Relaxed structures from a DFT study of a Si vacancy near the interface of Si4O5N2 on Si(001)

They can include metastable forms and reference structures, such as a clean host or a free molecule. Learned potentials proposed many of the starting structures, and made any amorphous part.

A periodic cell (H6N22O54Si153, charge -2), relaxed in r2SCAN:
235
Lattice="11.5491 0 0 0 11.5491 0 -0.5436 -0.5228 28.8671" pbc="T T T"
O 10.926 7.286 0.162
O 0.397 11.339 0.297
O 3.303 11.313 0.315
Si 10.302 11.41 0.505
Si 2.207 3.548 0.646
Si 9.316 3.833 0.57
O 5.15 6.014 0.588
Si 4.571 7.525 0.65
Si 4.947 11.241 0.627
Si 5.209 3.274 0.828
Si 9.48 7.438 1.005
Si 2.272 7.581 1.016
Si 1.847 11.342 1.121
Si 9.558 1.78 1.815
O 5.551 8.065 1.833
Si 5.468 5.229 2.04
Si 1.786 5.514 2.016
Si 9.547 9.571 1.964
Si 5.479 1.447 2.137
Si 1.832 1.82 2.228
Si 9.376 5.507 2.229
Si 5.526 9.654 2.292
Si 1.812 9.416 2.382
Si 7.573 1.714 3.268
Si 11.346 1.849 3.416
Si 11.396 5.546 3.435
Si 7.383 5.599 3.417
Si 7.605 9.645 3.395
Si 3.638 5.551 3.504
Si 11.331 9.447 3.52
Si 3.685 1.716 3.634
Si 3.68 9.558 3.746
Si 7.473 3.645 4.739
Si 7.479 7.602 4.711
Si 7.563 -0.072 4.825
Si 11.336 7.489 4.82
Si 11.345 11.439 4.794
Si 3.671 3.679 4.917
Si 11.354 3.69 4.871
Si 3.677 7.502 4.879
Si 3.624 11.441 5.059
Si 9.383 7.523 6.146
Si 1.72 3.674 6.248
Si 5.613 3.674 6.218
Si 9.383 3.687 6.176
Si 1.713 7.526 6.197
Si 5.617 7.549 6.192
Si 5.637 11.428 6.238
Si 9.451 11.434 6.202
Si 1.649 11.43 6.265
Si 1.679 9.468 7.546
Si 9.407 9.47 7.521
Si 1.692 1.775 7.63
Si 5.59 1.779 7.605
Si 9.407 1.777 7.587
Si 1.711 5.621 7.591
Si 5.61 5.622 7.564
Si 9.38 5.619 7.551
Si 5.583 9.476 7.56
Si 3.648 1.76 8.944
Si 3.659 5.635 8.935
Si 11.314 5.629 8.935
Si 3.616 9.491 8.887
Si 7.497 9.473 8.927
Si 11.32 9.482 8.91
Si 7.486 1.762 8.974
Si 11.32 1.783 8.964
Si 7.491 5.617 8.962
Si 3.617 -0.169 10.3
Si 7.42 -0.176 10.334
Si 11.316 -0.158 10.312
Si 3.658 3.684 10.29
Si 7.499 3.686 10.317
Si 11.34 3.697 10.307
Si 3.609 7.597 10.279
Si 7.464 7.562 10.299
Si 11.325 7.586 10.281
Si 9.364 -0.128 11.646
Si 9.401 7.599 11.629
Si 1.71 -0.153 11.681
Si 1.73 3.697 11.653
Si 5.574 3.677 11.664
Si 9.426 3.694 11.665
Si 1.684 7.567 11.673
Si 5.521 7.606 11.65
Si 5.475 11.305 11.744
Si 5.442 5.659 12.917
Si 9.484 5.662 12.937
Si 5.535 1.722 13.023
Si 9.396 1.767 13.044
Si 1.806 5.611 13.002
Si 9.255 9.523 13.007
Si 1.735 1.78 13.05
Si 1.698 9.495 13.079
Si 5.418 9.404 13.231
Si 7.466 5.818 14.062
Si -0.141 5.577 14.332
Si 11.194 9.528 14.267
Si -0.215 1.77 14.4
Si 7.45 1.754 14.397
Si 3.663 1.855 14.446
Si 3.647 5.955 14.425
Si 7.43 9.571 14.539
Si 3.458 9.271 14.717
Si 7.261 3.901 15.299
Si -0.12 7.599 15.537
Si 3.639 3.915 15.671
Si 7.396 7.523 15.681
Si -0.242 -0.177 15.755
Si 3.678 -0.105 15.784
Si 11.236 3.661 15.797
Si 7.565 -0.022 16.037
Si 1.807 8.585 16.594
Si 9.03 3.903 16.72
Si 5.585 4.58 16.828
Si 9.464 7.15 16.769
H 1.795 1.862 16.956
Si 1.757 3.357 16.959
Si 1.71 10.973 16.961
Si 5.529 6.967 17.117
Si 5.533 -0.028 17.294
N 9.313 5.468 17.383
Si 9.645 -0.038 17.45
O 8.294 2.809 17.781
O 1.73 7.863 18.095
O 5.399 10.148 18.253
N 5.64 1.367 18.42
O 6.007 3.983 18.355
N 9.832 7.644 18.43
O 10.2 1.117 18.523
O 6.475 6.871 18.528
O 9.508 10.234 18.457
Si 6.878 2.64 18.583
O 1.979 3.733 18.559
Si 9.737 6.008 18.922
Si 1.851 -0.102 19.276
O 11.141 5.387 19.443
Si 9.426 8.941 19.426
N 3.56 -0.098 19.602
Si 1.91 8.353 19.631
Si 4.475 9.964 19.592
O 3.508 8.672 19.725
Si 4.543 1.324 19.775
N 1.062 1.456 19.856
Si 7.209 7.057 19.915
Si 10.885 1.298 19.992
Si 1.934 3.013 20.012
N 7.848 8.677 20.04
N 1.221 9.944 20.034
O 7.4 2.341 20.091
N 8.559 5.93 20.145
N 3.485 2.511 20.584
O 1.381 7.069 20.561
O 7.621 -0.279 20.826
Si 0.482 5.674 20.763
O 10.399 9.021 20.784
O 10.666 -0.02 20.897
O 10.182 2.474 20.882
O 5.471 9.773 20.858
O 1.344 4.263 20.974
H 6.226 6.859 20.987
Si 7.075 9.765 21.081
Si 7.065 1.204 21.212
Si -0.049 10.171 21.16
N 5.384 1.153 21.333
Si 9.086 5.648 21.727
N 10.819 5.871 22.024
H 2.923 0.498 22.097
Si 3.896 1.593 22.062
Si 9.289 2.663 22.242
O 8.7 4.161 22.238
O 8.004 1.683 22.445
O 8.172 6.683 22.592
O 7.371 9.276 22.623
O 0.582 10.366 22.666
Si 7.281 7.814 23.311
O 5.689 7.425 23.372
O 10.21 2.413 23.544
O 3.973 2.034 23.641
H 1.382 4.822 23.701
Si 11.007 6.159 23.707
O 10.827 7.746 24.064
Si 1.038 10.88 24.154
H 7.109 4.384 24.321
N 0.901 5.463 24.319
O 3.258 8.072 24.338
O 2.544 -0.08 24.38
O 9.707 5.532 24.478
O 0.086 0.539 24.645
Si 4.745 7.503 24.682
Si 3.609 1.035 24.909
Si 10.511 1.657 24.93
N 7.869 7.744 24.927
N 0.907 9.474 25.125
N 7.149 4.941 25.164
Si 8.424 6.081 25.31
Si 10.932 8.748 25.338
O 4.94 0.266 25.427
O 4.638 6.013 25.36
O 9.816 9.909 25.439
Si 2.226 8.493 25.541
O 9.229 0.913 25.591
N 5.404 8.607 25.825
O 11.004 2.782 25.972
Si 1.378 5.546 25.972
Si 7.086 8.821 26.036
N 7.293 10.545 26.027
O 3.057 1.949 26.128
Si 5.768 5.131 26.158
O 1.847 7.073 26.233
Si 8.921 11.011 26.241
O 2.509 4.47 26.399
O 2.988 9.38 26.645
Si 5.951 -0.091 26.661
O 10.907 7.904 26.715
N 5.125 3.662 26.79
N 8.893 6.146 26.943
Si 3.428 3.28 27.013
N 0.028 5.25 27.008
Si 4.476 9.09 27.174
O 6.509 1.286 27.311
Si -0.378 3.609 27.343
O 6.316 6.022 27.413
Si 10.48 6.504 27.425
O 7.475 8.372 27.555
O 9.237 11.015 27.834
Si 6.099 2.744 27.933
Si 7.648 6.784 27.946
N 5.116 10.527 27.886
O 0.747 2.819 28.179
O 4.382 7.871 28.213
O 9.918 3.592 28.333
O 7.458 3.44 28.463
H 1.214 7.312 28.528
N 3.207 2.978 28.725

A periodic cell (H6N22O54Si153, charge -4), relaxed in r2SCAN:
235
Lattice="11.5491 0 0 0 11.5491 0 -0.5436 -0.5228 28.8671" pbc="T T T"
O 10.933 7.287 0.146
O 0.435 11.333 0.237
O 3.31 11.319 0.282
Si 9.321 3.818 0.549
Si 10.344 11.413 0.514
O 5.151 6.024 0.581
Si 4.572 7.534 0.643
Si 4.951 11.255 0.631
Si 2.227 3.564 0.669
Si 5.213 3.278 0.837
Si 9.493 7.448 1.015
Si 2.279 7.594 1.022
Si 1.861 11.353 1.105
Si 9.559 1.774 1.796
O 5.568 8.09 1.8
Si 5.474 5.231 2.035
Si 1.794 5.526 2.02
Si 9.56 9.589 1.964
Si 5.488 1.448 2.131
Si 1.834 1.832 2.22
Si 9.391 5.497 2.207
Si 5.544 9.672 2.285
Si 1.823 9.435 2.384
Si 7.582 1.741 3.24
Si 11.347 1.86 3.399
Si 7.394 5.612 3.401
Si 11.4 5.577 3.423
Si 7.622 9.654 3.39
Si 3.649 5.572 3.501
Si 11.339 9.469 3.529
Si 3.693 1.74 3.62
Si 3.695 9.575 3.743
Si 7.458 3.663 4.739
Si 7.486 7.612 4.719
Si 11.342 -0.085 4.805
Si 7.572 -0.048 4.813
Si 11.328 7.509 4.835
Si 3.671 3.701 4.919
Si 11.353 3.716 4.853
Si 3.673 7.524 4.891
Si 3.631 -0.084 5.054
Si 5.643 -0.098 6.232
Si 9.447 -0.084 6.215
Si 1.714 3.709 6.244
Si 5.61 3.711 6.231
Si 9.382 3.729 6.158
Si 1.708 7.558 6.208
Si 5.618 7.571 6.198
Si 9.378 7.551 6.165
Si 1.654 -0.092 6.268
Si 9.391 9.5 7.527
Si 1.69 1.814 7.629
Si 5.587 1.8 7.602
Si 9.405 1.836 7.576
Si 1.701 5.649 7.593
Si 9.379 5.644 7.556
Si 5.59 5.651 7.574
Si 1.672 9.498 7.553
Si 5.576 9.504 7.557
Si 3.645 1.797 8.947
Si 3.644 5.673 8.949
Si 11.309 5.657 8.944
Si 3.609 9.52 8.895
Si 7.483 9.514 8.934
Si 11.306 9.514 8.917
Si 7.486 1.822 8.966
Si 11.312 1.818 8.965
Si 7.482 5.661 8.968
Si 3.617 -0.132 10.299
Si 7.474 -0.114 10.317
Si 11.316 -0.123 10.316
Si 3.632 3.722 10.307
Si 7.418 3.739 10.336
Si 11.32 3.73 10.326
Si 3.599 7.628 10.296
Si 7.452 7.605 10.318
Si 11.317 7.615 10.293
Si 9.362 3.683 11.637
Si 9.397 7.632 11.642
Si 1.702 -0.149 11.679
Si 5.534 -0.104 11.663
Si 9.397 -0.137 11.69
Si 1.715 3.694 11.678
Si 5.495 3.82 11.747
Si 1.679 7.6 11.682
Si 5.51 7.71 11.668
Si 9.331 5.651 12.873
Si 5.507 1.81 13.02
Si 1.666 5.625 13.007
Si 1.713 1.766 13.069
Si 9.379 1.78 13.057
Si 5.296 5.842 13.052
Si 1.821 9.51 13.087
Si 9.392 9.51 13.099
Si 5.521 9.604 13.127
Si 7.373 5.855 14.104
Si 11.212 5.458 14.238
Si -0.237 1.705 14.428
Si 7.424 1.768 14.395
Si -0.167 9.412 14.373
Si 3.643 1.815 14.458
Si 7.486 9.599 14.532
Si 3.364 5.939 14.626
Si 3.687 9.266 14.567
Si 7.226 3.906 15.303
Si -0.15 7.365 15.538
Si 3.74 -0.189 15.727
Si 3.574 3.823 15.725
Si 7.348 7.564 15.72
Si -0.208 -0.25 15.795
Si 11.218 3.609 15.811
Si 7.595 -0.015 16.038
Si 9.002 3.874 16.715
Si 1.828 6.695 16.67
Si 5.541 4.565 16.823
Si 9.42 7.102 16.761
Si 1.771 0.164 16.946
H 1.738 1.66 17.011
Si 1.677 4.279 17.028
Si 5.481 6.958 17.165
Si 5.556 -0.054 17.275
N 9.253 5.431 17.401
Si 9.659 -0.062 17.458
O 8.264 2.775 17.777
O 1.757 7.753 17.985
O 5.41 10.131 18.25
N 5.625 1.339 18.415
O 5.973 3.961 18.354
N 9.826 7.607 18.423
O 10.206 1.089 18.546
O 1.933 3.659 18.549
O 9.493 10.211 18.471
Si 6.85 2.621 18.577
O 6.441 6.829 18.565
Si 9.712 5.976 18.92
Si 1.857 -0.105 19.264
O 11.113 5.338 19.441
Si 9.425 8.905 19.416
Si 1.897 8.291 19.502
N 3.557 -0.14 19.625
Si 4.467 9.925 19.568
O 3.486 8.637 19.653
Si 4.533 1.29 19.768
N 1.05 1.426 19.929
Si 7.199 7.033 19.933
N 1.192 9.897 19.899
Si 10.878 1.258 20.02
Si 1.912 2.982 20.008
N 7.846 8.651 20.041
O 7.372 2.33 20.091
N 8.547 5.909 20.155
O 1.361 7.039 20.493
N 3.476 2.491 20.566
Si 0.466 5.65 20.75
O 7.594 -0.297 20.815
O 10.414 8.966 20.767
O 5.455 9.714 20.84
O 10.664 -0.08 20.901
O 10.159 2.427 20.905
O 1.334 4.246 20.974
H 6.228 6.845 21.017
Si 7.06 9.741 21.069
Si -0.022 10.116 21.103
Si 7.044 1.187 21.207
N 5.367 1.127 21.332
Si 9.079 5.633 21.734
N 10.813 5.855 22.017
H 2.899 0.496 22.091
Si 3.881 1.581 22.052
O 8.684 4.146 22.239
Si 9.265 2.644 22.256
O 7.979 1.663 22.447
O 8.173 6.677 22.593
O 7.363 9.267 22.614
O 0.67 10.309 22.589
Si 7.28 7.808 23.312
O 5.69 7.415 23.368
O 3.964 2.029 23.627
O 10.177 2.42 23.564
H 1.359 4.795 23.695
Si 11.005 6.153 23.701
O 10.82 7.741 24.041
Si 1.059 10.85 24.095
H 7.113 4.379 24.32
N 0.902 5.46 24.304
O 3.264 8.063 24.322
O 2.551 -0.09 24.362
O 0.073 0.505 24.532
O 9.701 5.529 24.468
Si 4.75 7.499 24.683
Si 3.613 1.028 24.901
Si 10.536 1.634 24.921
N 7.869 7.744 24.922
N 0.911 9.46 25.085
N 7.149 4.944 25.157
Si 8.423 6.081 25.312
Si 10.935 8.739 25.323
O 4.949 0.262 25.406
O 4.642 6.011 25.358
O 9.821 9.9 25.431
Si 2.229 8.483 25.524
O 9.266 0.898 25.608
N 5.404 8.613 25.814
O -0.457 2.738 25.952
Si 1.379 5.535 25.963
Si 7.085 8.823 26.033
N 7.302 10.546 26.016
O 3.059 1.943 26.114
Si 5.771 5.127 26.163
O 1.85 7.063 26.213
Si 8.933 10.998 26.255
O 2.512 4.457 26.373
O 2.986 9.381 26.619
Si 5.956 -0.091 26.654
O 10.921 7.886 26.689
N 5.127 3.659 26.778
N 8.896 6.15 26.937
Si 3.433 3.274 27.012
N 0.024 5.234 26.986
Si 4.472 9.097 27.168
O 6.518 1.292 27.284
Si -0.361 3.584 27.331
O 6.326 6.029 27.402
Si 10.485 6.494 27.419
O 7.477 8.373 27.546
O 9.248 10.986 27.838
Si 6.097 2.74 27.938
N 5.115 10.532 27.87
Si 7.657 6.788 27.955
O 0.767 2.839 28.19
O 4.372 7.864 28.185
O 9.892 3.536 28.253
O 7.457 3.45 28.438
H 1.216 7.333 28.534
N 3.218 2.979 28.713

A periodic cell (H6N22O54Si153, charge -3, net moment 1 μB), relaxed in r2SCAN:
235
Lattice="11.5491 0 0 0 11.5491 0 -0.5436 -0.5228 28.8671" pbc="T T T"
O 10.931 7.29 0.147
O 0.417 11.344 0.266
O 3.304 11.322 0.297
Si 9.319 3.827 0.549
Si 10.323 11.416 0.511
O 5.142 6.028 0.583
Si 4.568 7.54 0.647
Si 4.947 11.255 0.627
Si 2.216 3.564 0.661
Si 5.205 3.281 0.831
Si 9.489 7.449 1.006
Si 2.272 7.6 1.021
Si 1.854 11.357 1.114
Si 9.56 1.784 1.803
O 5.558 8.087 1.816
Si 5.47 5.237 2.033
Si 1.793 5.53 2.019
Si 9.554 9.586 1.965
Si 5.482 1.454 2.133
Si 1.834 1.835 2.227
Si 9.388 5.506 2.209
Si 5.535 9.672 2.288
Si 1.815 9.437 2.387
Si 7.578 1.737 3.25
Si 11.346 1.865 3.408
Si 7.391 5.613 3.401
Si 11.4 5.574 3.425
Si 7.614 9.658 3.393
Si 3.646 5.571 3.503
Si 11.332 9.471 3.53
Si 3.69 1.738 3.628
Si 3.687 9.577 3.746
Si 7.466 3.666 4.736
Si 7.484 7.614 4.713
Si 11.338 -0.082 4.806
Si 7.567 -0.049 4.818
Si 11.331 7.509 4.829
Si 3.674 3.7 4.92
Si 11.356 3.718 4.858
Si 3.675 7.523 4.886
Si 3.625 -0.086 5.059
Si 5.638 -0.1 6.234
Si 9.442 -0.081 6.218
Si 1.717 3.706 6.245
Si 5.616 3.703 6.227
Si 9.385 3.728 6.16
Si 9.379 7.55 6.157
Si 1.71 7.554 6.203
Si 5.618 7.57 6.195
Si 1.649 -0.091 6.271
Si 9.396 9.497 7.526
Si 1.69 1.812 7.632
Si 5.589 1.797 7.605
Si 9.405 1.838 7.583
Si 1.706 5.648 7.593
Si 5.601 5.648 7.572
Si 9.38 5.646 7.557
Si 1.673 9.495 7.551
Si 5.579 9.501 7.559
Si 3.647 1.794 8.946
Si 3.651 5.666 8.943
Si 11.312 5.656 8.943
Si 3.611 9.518 8.89
Si 7.487 9.509 8.933
Si 11.31 9.51 8.915
Si 7.486 1.82 8.973
Si 11.313 1.816 8.968
Si 7.487 5.659 8.971
Si 3.622 -0.135 10.296
Si 7.481 -0.119 10.316
Si 11.323 -0.128 10.314
Si 3.636 3.719 10.304
Si 7.421 3.74 10.341
Si 11.32 3.727 10.324
Si 3.606 7.624 10.287
Si 7.456 7.602 10.318
Si 11.323 7.612 10.291
Si 9.366 3.681 11.638
Si 9.402 7.63 11.642
Si 1.708 -0.153 11.678
Si 5.54 -0.111 11.661
Si 9.404 -0.142 11.689
Si 1.717 3.69 11.673
Si 1.685 7.595 11.68
Si 5.511 7.709 11.668
Si 5.494 3.816 11.751
Si 9.336 5.649 12.872
Si 5.514 1.803 13.02
Si 1.67 5.619 13.003
Si 1.717 1.762 13.066
Si 9.386 1.776 13.056
Si 5.299 5.841 13.054
Si 1.829 9.505 13.088
Si 9.399 9.507 13.099
Si 5.525 9.601 13.128
Si 7.378 5.856 14.102
Si 11.217 5.456 14.237
Si -0.232 1.704 14.428
Si 7.431 1.765 14.393
Si -0.16 9.409 14.371
Si 3.647 1.805 14.454
Si 7.49 9.601 14.529
Si 3.37 5.925 14.618
Si 3.692 9.261 14.568
Si 7.232 3.905 15.297
Si -0.136 7.362 15.536
Si 3.743 -0.195 15.728
Si 3.579 3.814 15.72
Si 7.358 7.566 15.716
Si -0.201 -0.253 15.793
Si 11.222 3.607 15.811
Si 7.599 -0.014 16.038
Si 9.004 3.872 16.716
Si 1.846 6.695 16.675
Si 5.544 4.56 16.817
Si 9.431 7.1 16.762
Si 1.776 0.16 16.947
H 1.748 1.657 17
Si 1.687 4.274 17.029
Si 5.489 6.955 17.162
Si 5.559 -0.055 17.278
N 9.257 5.43 17.399
Si 9.663 -0.064 17.458
O 8.264 2.772 17.771
O 1.76 7.752 17.985
O 5.41 10.127 18.245
O 5.975 3.959 18.345
N 5.626 1.337 18.414
N 9.829 7.606 18.421
O 10.211 1.09 18.538
O 1.94 3.656 18.547
O 9.494 10.208 18.464
Si 6.851 2.619 18.576
O 6.44 6.829 18.561
Si 9.712 5.975 18.921
Si 1.859 -0.106 19.267
O 11.114 5.337 19.439
Si 9.426 8.904 19.415
Si 1.899 8.29 19.505
N 3.56 -0.141 19.622
O 3.489 8.635 19.648
Si 4.468 9.923 19.567
Si 4.534 1.29 19.77
N 1.052 1.425 19.926
Si 7.198 7.033 19.932
N 1.194 9.896 19.9
Si 10.879 1.259 20.017
Si 1.914 2.981 20.009
N 7.847 8.65 20.037
O 7.373 2.331 20.089
N 8.545 5.908 20.153
O 1.361 7.039 20.492
N 3.478 2.49 20.566
Si 0.466 5.649 20.749
O 7.595 -0.297 20.81
O 10.415 8.965 20.765
O 5.457 9.713 20.838
O 10.663 -0.081 20.893
O 10.159 2.428 20.899
O 1.335 4.246 20.97
H 6.225 6.846 21.013
Si 7.062 9.742 21.066
Si -0.023 10.117 21.103
Si 7.047 1.187 21.206
N 5.369 1.128 21.332
Si 9.078 5.632 21.733
N 10.812 5.857 22.016
H 2.904 0.495 22.093
Si 3.883 1.582 22.053
O 8.684 4.145 22.237
Si 9.266 2.644 22.251
O 7.982 1.661 22.444
O 8.17 6.675 22.593
O 7.364 9.267 22.611
O 0.665 10.314 22.59
Si 7.278 7.809 23.31
O 5.688 7.417 23.368
O 3.964 2.031 23.629
O 10.18 2.42 23.559
H 1.374 4.819 23.689
Si 11.002 6.155 23.699
O 10.813 7.743 24.042
Si 1.055 10.852 24.095
H 7.107 4.382 24.32
N 0.899 5.464 24.306
O 3.261 8.066 24.325
O 2.548 -0.089 24.366
O 0.071 0.505 24.541
O 9.701 5.529 24.471
Si 4.747 7.501 24.681
Si 3.609 1.03 24.901
Si 10.532 1.635 24.917
N 7.866 7.745 24.922
N 0.907 9.461 25.086
N 7.146 4.944 25.159
Si 8.421 6.082 25.308
Si 10.931 8.741 25.321
O 4.944 0.266 25.412
O 4.638 6.014 25.36
O 9.817 9.901 25.435
Si 2.225 8.486 25.526
O 9.26 0.903 25.605
N 5.402 8.614 25.816
O -0.469 2.741 25.953
Si 1.376 5.54 25.962
Si 7.083 8.825 26.031
N 7.297 10.548 26.019
O 3.056 1.943 26.118
Si 5.768 5.131 26.161
O 1.849 7.066 26.22
Si 8.928 11.003 26.249
O 2.506 4.461 26.379
O 2.982 9.383 26.625
Si 5.953 -0.087 26.655
O 10.917 7.89 26.691
N 5.123 3.662 26.782
N 8.892 6.15 26.936
Si 3.428 3.277 27.009
N 0.022 5.237 26.988
Si 4.469 9.099 27.167
O 6.513 1.293 27.295
Si -0.369 3.589 27.327
O 6.32 6.028 27.407
Si 10.482 6.497 27.416
O 7.474 8.375 27.547
O 9.239 10.996 27.839
Si 6.093 2.744 27.935
Si 7.652 6.789 27.949
N 5.111 10.535 27.874
O 0.749 2.833 28.196
O 4.372 7.875 28.196
O 9.887 3.55 28.258
O 7.447 3.451 28.456
H 1.211 7.334 28.532
N 3.208 2.983 28.715

A periodic cell (H6N22O54Si153, charge -2), relaxed in r2SCAN:
235
Lattice="11.5491 0 0 0 11.5491 0 -0.5436 -0.5228 28.8671" pbc="T T T"
O 10.925 7.294 0.153
O 3.296 11.329 0.32
O 0.393 11.36 0.305
Si 10.298 11.42 0.516
Si 9.314 3.839 0.555
O 5.133 6.033 0.591
Si 4.94 11.256 0.628
Si 2.202 3.566 0.659
Si 4.563 7.546 0.654
Si 5.198 3.288 0.832
Si 9.482 7.452 1.002
Si 2.264 7.607 1.022
Si 1.843 11.363 1.129
Si 9.555 1.796 1.818
O 5.546 8.084 1.836
Si 5.463 5.247 2.039
Si 1.789 5.538 2.022
Si 9.546 9.584 1.971
Si 5.473 1.463 2.142
Si 1.83 1.84 2.241
Si 9.383 5.517 2.217
Si 5.522 9.673 2.296
Si 1.805 9.439 2.393
Si 7.569 1.735 3.272
Si 11.341 1.873 3.424
Si 7.386 5.617 3.407
Si 11.397 5.573 3.434
Si 7.603 9.665 3.401
Si 3.639 5.572 3.512
Si 11.324 9.475 3.535
Si 3.684 1.737 3.644
Si 3.676 9.58 3.753
Si 7.472 3.671 4.739
Si 7.478 7.619 4.712
Si 11.334 -0.079 4.811
Si 7.559 -0.049 4.832
Si 11.332 7.512 4.827
Si 3.675 3.703 4.928
Si 11.357 3.722 4.87
Si 3.676 7.525 4.886
Si 3.617 -0.086 5.068
Si 5.631 -0.1 6.242
Si 9.439 -0.075 6.224
Si 5.619 3.697 6.229
Si 9.386 3.731 6.169
Si 1.71 7.553 6.203
Si 5.616 7.571 6.197
Si 9.379 7.551 6.153
Si 1.642 -0.088 6.279
Si 1.719 3.704 6.253
Si 9.4 9.497 7.53
Si 1.688 1.812 7.642
Si 5.59 1.796 7.614
Si 9.404 1.841 7.593
Si 1.71 5.649 7.598
Si 5.612 5.648 7.575
Si 9.378 5.65 7.564
Si 1.672 9.495 7.554
Si 5.58 9.499 7.566
Si 3.658 5.663 8.942
Si 11.314 5.658 8.947
Si 3.611 9.52 8.892
Si 7.49 9.508 8.936
Si 11.313 9.508 8.92
Si 3.647 1.794 8.953
Si 7.486 1.82 8.984
Si 11.313 1.818 8.976
Si 7.49 5.66 8.981
Si 3.625 -0.135 10.3
Si 7.486 -0.122 10.32
Si 11.327 -0.128 10.316
Si 3.639 3.719 10.308
Si 7.423 3.741 10.35
Si 11.319 3.729 10.327
Si 3.612 7.623 10.285
Si 7.459 7.604 10.324
Si 11.326 7.612 10.295
Si 9.368 3.681 11.644
Si 9.405 7.63 11.647
Si 1.711 -0.154 11.682
Si 5.543 -0.113 11.665
Si 9.409 -0.143 11.693
Si 1.717 3.692 11.675
Si 1.691 7.593 11.682
Si 5.511 7.71 11.672
Si 5.495 3.816 11.758
Si 9.338 5.65 12.877
Si 5.517 1.803 13.024
Si 1.671 5.618 13.006
Si 1.717 1.763 13.069
Si 9.389 1.776 13.06
Si 5.298 5.842 13.059
Si 1.832 9.504 13.091
Si 9.403 9.507 13.104
Si 5.528 9.602 13.133
Si 7.378 5.86 14.103
Si 11.218 5.455 14.24
Si -0.23 1.704 14.432
Si 7.434 1.766 14.395
Si -0.156 9.41 14.376
Si 3.648 1.805 14.456
Si 7.494 9.607 14.532
Si 3.373 5.919 14.619
Si 3.695 9.27 14.571
Si 7.232 3.908 15.297
Si -0.133 7.362 15.538
Si 3.743 -0.191 15.735
Si 3.577 3.812 15.722
Si 7.364 7.571 15.715
Si -0.199 -0.251 15.797
Si 11.22 3.608 15.816
Si 7.599 -0.009 16.044
Si 9.002 3.874 16.722
Si 1.845 6.695 16.687
Si 5.542 4.559 16.818
Si 9.434 7.101 16.768
Si 1.775 0.161 16.954
H 1.748 1.658 16.999
Si 1.687 4.272 17.035
Si 5.5 6.956 17.161
Si 5.557 -0.052 17.286
N 9.256 5.432 17.401
Si 9.663 -0.062 17.462
O 8.259 2.773 17.771
O 1.752 7.751 17.991
O 5.406 10.128 18.246
O 5.973 3.961 18.344
N 5.622 1.34 18.418
N 9.826 7.609 18.423
O 10.211 1.092 18.538
O 9.49 10.208 18.463
Si 6.848 2.621 18.581
O 1.938 3.656 18.55
O 6.441 6.831 18.559
Si 9.709 5.977 18.926
Si 1.857 -0.103 19.276
O 11.112 5.341 19.442
Si 9.422 8.906 19.419
Si 1.896 8.293 19.512
N 3.557 -0.138 19.625
O 3.486 8.636 19.645
Si 4.465 9.925 19.57
Si 4.531 1.292 19.776
N 1.049 1.428 19.929
Si 7.195 7.037 19.935
N 1.192 9.899 19.906
Si 10.876 1.262 20.02
Si 1.911 2.983 20.015
N 7.843 8.653 20.039
O 7.37 2.334 20.093
N 8.54 5.912 20.156
O 1.358 7.041 20.498
N 3.475 2.493 20.571
O 7.592 -0.295 20.812
Si 0.462 5.652 20.754
O 10.411 8.967 20.767
O 5.453 9.714 20.84
O 10.659 -0.078 20.895
O 10.156 2.431 20.901
O 1.33 4.248 20.974
H 6.217 6.849 21.012
Si 7.058 9.745 21.069
Si -0.028 10.119 21.107
Si 7.043 1.189 21.21
N 5.366 1.131 21.338
Si 9.072 5.634 21.736
N 10.807 5.86 22.02
H 2.9 0.499 22.101
Si 3.88 1.586 22.059
O 8.679 4.148 22.24
Si 9.262 2.647 22.253
O 7.98 1.663 22.448
O 8.163 6.674 22.601
O 7.36 9.268 22.614
O 0.658 10.315 22.596
Si 7.271 7.811 23.312
O 5.68 7.421 23.375
O 3.958 2.035 23.637
O 10.176 2.426 23.563
H 1.374 4.829 23.694
Si 10.995 6.158 23.703
O 10.806 7.746 24.05
Si 1.047 10.856 24.1
H 7.097 4.385 24.327
N 0.893 5.468 24.313
O 3.252 8.072 24.334
O 2.539 -0.084 24.375
O 0.061 0.507 24.548
O 9.697 5.532 24.48
Si 4.738 7.506 24.685
Si 3.6 1.035 24.906
Si 10.523 1.638 24.918
N 7.858 7.748 24.928
N 0.899 9.466 25.095
N 7.139 4.945 25.168
Si 8.414 6.084 25.31
Si 10.924 8.745 25.326
O 4.935 0.272 25.423
O 4.628 6.019 25.369
O 9.808 9.903 25.447
Si 2.216 8.49 25.534
O 9.25 0.909 25.611
N 5.394 8.617 25.824
O -0.481 2.743 25.96
Si 1.369 5.545 25.966
Si 7.076 8.829 26.035
N 7.288 10.553 26.029
O 3.05 1.946 26.13
Si 5.759 5.137 26.165
O 1.842 7.071 26.231
Si 8.919 11.009 26.251
O 2.497 4.466 26.393
O 2.972 9.383 26.64
Si 5.945 -0.082 26.659
O 10.91 7.895 26.7
N 5.114 3.668 26.793
N 8.883 6.152 26.942
Si 3.418 3.281 27.013
N 0.015 5.24 26.997
Si 4.462 9.103 27.171
O 6.503 1.296 27.313
Si -0.379 3.593 27.327
O 6.309 6.029 27.418
Si 10.474 6.501 27.418
O 7.466 8.379 27.554
O 9.227 11.007 27.846
Si 6.086 2.751 27.937
Si 7.642 6.793 27.947
N 5.103 10.541 27.883
O 0.731 2.828 28.205
O 4.374 7.888 28.215
O 9.884 3.56 28.274
O 7.435 3.455 28.479
H 1.206 7.333 28.533
N 3.196 2.988 28.727
